crystal  symmetry  case  theory  result
Li3TaSe4  #215  -  DFT (PBEsol)  lowest zone-center optical phonon frequency (negative if imaginary) 49.57 cm-1; mean electronic dielectric constant ε_∞ 3.463; long-wavelength index of refraction (isotropic average) 1.861; birefringence Δn (n_e − n_o) 0.000
ordered Sn0.75Ge0.25Te  #6  -  r²SCAN+rVV10  lowest zone-center optical phonon frequency (negative if imaginary) 22.07 cm-1
Y4Sb2S3  P-3m1  on the lattice of Bi4Sb2S3  HSE06+D3(BJ)  lowest zone-center optical phonon frequency (negative if imaginary) 37.49 cm-1
AgAuCuTaTe4  #16  -  hybrid DFT (HSE06)  lowest zone-center optical phonon frequency (negative if imaginary) 38.90 cm-1